Crystal; Space group; Case; Theory; Remark; Result
clean Mo(110) surface; -; "reaction Ru(EtCp)2 → C14H17Ru* + H* (by C-H scission; Ru(EtCp)2 = bis(ethylcyclopentadienyl)ruthenium) at a full inhibitor layer of aniline (bound by aniline → C6H6N* + ½ H2; 2.6 per nm²), slab cell with a surface area of 1.54 nm²"; rev-vdW-DF2//r2SCAN+rVV10; "not checked against measurements; a product has no bond to the surface, and might desorb; other bonds change too"; reaction energy (from the separated reactants to the adsorbed products) 0.39 eV
gas-phase dissociative electron attachment e⁻ + Ta(NtBu)H → Ta(NtBu)⁻ + H; -; -; B2GP-PLYP-D3(BJ)//ωB97X-D3(BJ); "not checked against measurements; a ground state's spin is unsure; lacks the spin-orbit correction; spin-contaminated"; thermochemical threshold energy at 0 K 2.21 eV
elementary step *IrCl3 + *Si(CH3)3 → *IrCl2 + *SiCl(CH3)3 on the Ir(111) surface; -; -; harmonic transition-state theory on r2SCAN+rVV10//rev-vdW-DF2; "the same calculation in rev-vdW-DF2 missed its lab check on barriers; a bond is so stretched that an adsorbate may be little more than its pieces"; log10 of the backward rate constant in s⁻¹ (300 °C, per site at unit coverages) 1.9
amorphous-phase InGaZnO4; -; "O atom (bonded to 3 In and 1 Zn; 3.49 Å from the defect) at interstitial H (charge -1; as a hydroxyl; nearest metals In at 2.6 Å, Zn at 2.6 Å, Ga at 2.7 Å, Ga at 2.8 Å and In at 3.0 Å)"; r2SCAN; "such values missed their lab check; a learned potential made the glass; metals trap two of the electrons, and in HSE06 such forms are almost never as stable as charge +1; includes a lasting rearrangement of the glass"; "quadrupole coupling C_Q of ¹⁷O 3.09 MHz; field-gradient asymmetry η 0.28"
Hf(NH2)Cl adsorbed on Hf/N-terminated HfN(100); -; -; rev-vdW-DF2; "this method missed its lab check; the program warned about an electronic state"; formation energy (against Hf(s), HCl(g), NH3(g) and H2(g)) -3.39 eV
Langmuir–Hinshelwood step Ti(CH3CH(CH2)CH3)Br3(ad) + H(ad) → TiBr3(ad) + CH3CH(CH3)CH3(ad) on Al3Ti(110) with Al termination; -; -; rev-vdW-DF2; this method missed its lab check; activation barrier from the separately adsorbed reactants 0.82 eV
an adlayer of atomic N on Si/Ti-terminated C54-TiSi2(131) (axes a < b < c); -; 1.11 nm² cell; rev-vdW-DF2; -; "work function (0.9 per nm²) 4.52 eV; mean Bader charge per adsorbate (0.9 per nm²) -1.75 e; work function (3.6 per nm²) 4.96 eV; mean Bader charge per adsorbate (3.6 per nm²) -1.80 e"
pair of neutral Ar and Bi atoms in vacuum; -; lowest state found, positive when the dipole vector (− to +) points toward Bi; scalar-relativistic r2SCAN; -; "dipole moment (2.2 Å apart) -2.73 D; dipole moment (2.4 Å apart) -2.19 D; dipole moment (2.6 Å apart) -1.86 D; dipole moment (2.8 Å apart) -1.35 D; dipole moment (3 Å apart) -0.96 D; dipole moment (3.25 Å apart) -0.61 D"
amorphous Si3N4 film surface with NH2 and NH site densities of 4.3 and 4.3 nm⁻², respectively; -; "reaction N-[C3H7Cl2Si]* + Hf(NMe2)4 → N-Hf(NMe2)3* + [C3H7Cl2Si]NMe2 (Hf(NMe2)4 = tetrakis(dimethylamido)hafnium) at a full inhibitor layer of trichloro(propyl)silane (bound by Si(nPr)Cl3 + H* → SiC3H7Cl2* + HCl; 2.6 per nm²), less one molecule per cell,, slab cell with a surface area of 1.16 nm²"; r2SCAN+rVV10; "not checked against measurements; its edge-sharing tetrahedra may be unusually reactive; one patch of a glass that a learned potential made; the slab has a lower form"; reaction energy (from the separated reactants to the adsorbed products) -0.50 eV
wolfram (W); Im-3m, #229; Br bound to a monovacancy, Br coordination: 14 W, incl. E_f(vacancy), Br source: HBr, H2 released; RPBE on rescaled r2SCAN geometries; not checked against measurements; "solution energy (without zero-point energy) 5.33 eV; solution energy (with zero-point energy from r2SCAN) 5.32 eV"
diffusion of the Si vacancy along the coincidence interface of B20 CoSi(001) with TiN(001); -; near-coincidence 4:9 cell, rotated through 0°, TiN layer under -2.4% and -2.4% in-plane strain; r2SCAN; "this method missed its lab check; an idealized interface; the host has moments that may be an artifact; not relaxed in its magnetic state; the interface was relaxed in a higher electronic state"; segregation energy from the same defect in bulk CoSi (negative if bound) -1.17 eV
bare RuAl(110); -; "Si atom (in ClSi; bonded to Cl, and to 2 Ru of the surface) of reacted Si2Cl6 (split into Cl3Si2 (on Ru) and 3 × Cl (on Al and Ru)), coverage 1.00 per nm²"; PBEsol ΔSCF on r2SCAN+rVV10 geometries; "its lab check passed, but had no case like this; other products may be lower"; core-level Si 2p3/2 binding energy (from the Fermi level, calibrated to one measured line) 100.27 eV
free-standing 2H-WTe2 monolayer with an Te interstitial inside the layer; -; -; rev-vdW-DF2; "the same atoms are lower as another defect; not checked against measurements"; formation energy when neutral (from solid Te) 3.59 eV
yttrium monosilicide (YSi); Cmcm, #63; complex of one Si atom on an Y site and one Y vacancy; r2SCAN; "not checked against measurements; a lower path may exist"; "migration volume (along b) 6.8 Å³; Vineyard attempt frequency (along b) 9.1 THz; magnitude of the saddle's imaginary frequency (along b) 2.9 THz"
ferroelectric Pca21 Hf0.5Zr0.5O2 with the Al_Hf–V_O pair at a head-to-tail 90° (011) domain wall; -; a twin that exchanges b and c, by the operation (a,c,b), cations ordered in planes that alternate along a, charge +1, defect at (0, 0, 0) and (0.25, -0.25, -0.25) of the non-polar parent's cell, 3-fold O site, one defect per 75 Å² of wall, wall moving with oxygen staying in its cation tetrahedron; r2SCAN+rVV10; "not checked against measurements; the periodic cell distorts the wall's potential step; the wall slides freely from some places; only estimated from the clean wall's barrier; uncorrected for its images' field, which can attract the wall"; "highest overall climb for the wall to pass the defect (easier direction) 0.844 eV; highest overall climb for the wall to pass the defect (harder direction) 0.844 eV"
SiHCl3* on Rh(111); -; -; detailed balance with unit sticking on r2SCAN+rVV10//rev-vdW-DF2; "the same calculation in rev-vdW-DF2 missed its lab check on binding energies; some starts fell apart, so it may be short-lived; the slab's lower magnetic state isn't used"; "log10 of the desorption rate constant in s⁻¹ (200 °C) 8.2; log10 of the desorption rate constant in s⁻¹ (300 °C) 9.4; log10 of the desorption rate constant in s⁻¹ (400 °C) 10.2"
monoclinic gallium sesquioxide; -; point defect Sn_Ga, Ga(oct) site, q = +1, N_def = 1×10²⁶ m⁻³, 300 K, relaxation-time approx., no scattering by free electrons or holes; HSE06 (partly with r2SCAN force constants) + T-matrix and Boltzmann transport; "the same calculation in r2SCAN missed its lab check on dopants that give free carriers; the defect's scattering is probably a little low"; "phonon frequency (below which 50% of the heat is carried) 2.2 THz; phonon mean free path (below which 50% of the heat is carried) 74 nm"
intermediate of the gas-phase ligand exchange Ti(N(CH3)2)4 + BH3 → TiH(N(CH3)2)3 + BH2N(CH3)2; -; on the singlet surface, new bonds made with the old ones still present; PW6B95-D3(BJ)//ωB97X-D3(BJ); not checked against measurements; enthalpy at 298 K relative to the separated reactants -192.1 kJ/mol
gas-phase dissociation SiMe2(SMe) → SiMe2 + SMe; -; -; B2GP-PLYP-D3(BJ)//ωB97X-D3(BJ); not checked against measurements; bond dissociation energy at 0 K 2.73 eV
amorphous In-Ga-Zn oxide (In:Ga:Zn = 5:1:3); -; "O atom (neighbours Zn at 2.01 Å (which has 4 O), In at 2.12 Å (3 O), In at 2.16 Å (5 O), In at 2.34 Å (6 O); 2.65 Å from the defect) at an O vacancy holding two H (charge 0; as two H on metals; the missing O was bonded to 3 In and 1 Ga; nearest metals Ga at 1.9 Å, In at 2.3 Å, In at 2.3 Å, In at 2.4 Å and In at 3.5 Å)"; HSE06 ΔSCF on r2SCAN geometries; "not checked against measurements; a learned potential made the glass"; core-level O 1s binding-energy shift (relative to its element's mean in the defect-free film) 0.42 eV
second intermediate in the aqueous cleavage of the Si-Ge bond of Si(GeH3)(OH)2-GeH3 (a cluster model of SiGe) by F⁻; -; "3 further explicit waters, etchant at 1 mol/L, associative path; at this point: with the bond broken and a new group on the center"; ωB97M-V/SMD//B3LYP-D4; -; "intrinsic atomic orbital charge on the central Si 1.61 e; intrinsic atomic orbital charge on the leaving Ge -0.36 e; Si-F Wiberg bond order (new bond) 0.60"
clean Ge(111)-(2×2) adatom reconstruction; -; "reaction PH3(g) → PH2* + H* (dissociative adsorption; PH2 goes to the Ge rest atom and H to the Ge adatom) at an adatom and the nearest rest atom (bare Ge and bare Ge), lateral cell area of 1.66 nm²"; r2SCAN+rVV10; -; "length of the new P-Ge bond in the product 2.34 Å; length of the new H-Ge bond in the product 1.55 Å"
α-cristobalite SiO2(101) surface with 4.9 single silanol groups per nm²; -; "Cl atom (bonded to Mo; one of 4 alike) of intact adsorbed MoOCl4, 0.61 nm⁻² coverage"; PBEsol ΔSCF on r2SCAN+rVV10 geometries; not checked against measurements; core-level Cl 2p3/2 binding-energy shift (relative to Cl bonded to Mo in gaseous MoOCl4) -1.09 eV
dimolybdenum nitride (Mo2N); I41/amd, #141; freestanding [100]-oriented nanowire, 0.8 nm in diameter,, wire stoichiometry Mo12N6, 18 atoms in the 1D unit cell; RPBE on rescaled r2SCAN geometries; "this method missed its lab check on elements' work functions; partly reconstructed from the ideal cut"; work function 3.78 eV